When the recoil ejection of P from the surface of clean GaP(110) (individual trajectory of phosphorus recoiling perpendicularly outward from 0.01 Å below the slab's highest atom, initial kinetic energy 8.15 eV, 3 P–Ga bonds to the surface, 0 K, 1.25 nm² cell) is calculated with r2SCAN molecular dynamics, the site-projected magnetic moment of the P (atomic spheres) at 7.69 fs is 0.00 Bohr magnetons, the site-projected magnetic moment of the P (atomic spheres) at 16.18 fs is 0.00 Bohr magnetons, the site-projected magnetic moment of the P (atomic spheres) at 24.52 fs is 0.26 Bohr magnetons, the site-projected magnetic moment of the P (atomic spheres) at 36.72 fs is 0.85 Bohr magnetons, the site-projected magnetic moment of the P (atomic spheres) at 51.26 fs is 1.03 Bohr magnetons and the site-projected magnetic moment of the P (atomic spheres) at 70.74 fs is 1.11 Bohr magnetons.